formula, space group, case, functional, N(E) within ~0.4 eV of E_F [states/eV per atom]
Ba2TiTaO6, P4/mmm, "neutral oxygen vacancy defect (Vac_O) (next to 1 Ta and 1 Ti), 30-atom cell", PBEsol, 0.292